Calculated properties

crystal; symmetry; functional; formation energy [eV/atom]
Co2GeO4; Fd-3m, cubic; r²SCAN+U+rVV10; -1.58